First-principles data

[r²SCAN+rVV10] MgB₇ (space group Imma, #74): heat of formation = -0.16 eV per atom
[HSE06] CdLi₂GeO₄ (space group Pmn2₁, #31): heat of formation = -1.83 eV per atom